Calculated properties

rigid-ion Morse (force field) run on hexagonal zinc aluminum oxide Zn2Al2O5 (P63/mmc), -3% biaxial strain in (10-10), no Poisson relaxation finished: elastic strain energy = 26.65 meV/atom, mean in-plane stress σ_∥ (positive = tensile) = -15.20 GPa